{"compound": "HgUO4", "space_group": "R-3m", "method": "r2SCAN+rVV10", "V/N [Å^3/atom]": 12.9}